Simulation summary

Q: What does the Bethe-Salpeter equation (on r2SCAN's bands, from G0W0's gap) give for Ba3Sc4O9 (R-3m)?
A: The calculated photon energy of the first bright exciton (counted from G0W0's gap) is 5.29 eV.

Q: What does the Bethe-Salpeter equation (on r2SCAN's bands, from G0W0's gap) give for B1 MgO?
A: The calculated photon energy of the first bright exciton (counted from G0W0's gap) is 7.67 eV.

Task: estimate the the Bethe-Salpeter equation (on r2SCAN's bands, from G0W0's gap) result for tetragonal MgBa₂Ge₂O₇ (P4̄2₁m).
Answer: calculated photon energy of the first bright exciton (counted from G0W0's gap) 5.99 eV

Task: estimate the the Bethe-Salpeter equation (on r2SCAN's bands, from G0W0's gap) result for monoclinic MoZnO₄ (P2/c).
Answer: calculated photon energy of the first bright exciton (counted from G0W0's gap) 3.20 eV

Q: What does the Bethe-Salpeter equation (on r2SCAN's bands, from G0W0's gap) give for monoclinic Na₃Ti₂Si₂O₁₂P (Cc)?
A: The calculated photon energy of the first bright exciton (counted from G0W0's gap) is 4.85 eV.

Q: What does the Bethe-Salpeter equation (on r2SCAN's bands, from G0W0's gap) give for Cs2NaHoCl6 (Fm-3m) (remark: 4f levels left out)?
A: The calculated photon energy of the first bright exciton (counted from G0W0's gap) is 7.26 eV.

Q: What does the Bethe-Salpeter equation (on r2SCAN's bands, from G0W0's gap) give for cubic BiK₃O₃ (P2₁3) (gap: G0W0)?
A: The calculated photon energy of the first bright exciton (counted from G0W0's gap) is 4.26 eV.

Task: estimate the the Bethe-Salpeter equation (on r2SCAN's bands, from G0W0's gap) result for monoclinic Ga₂CaO₄ (P2₁) (gap: G0W0).
Answer: calculated photon energy of the first bright exciton (counted from G0W0's gap) 5.23 eV